When the (013) surface of Ti7Ta8RuC16 (P-1) is calculated with r²SCAN, the surface energy is 1.69 J/m2.

When CaRh3Si2 (P6/mmm, No. 191) is calculated with r²SCAN, the bulk modulus is 166 GPa.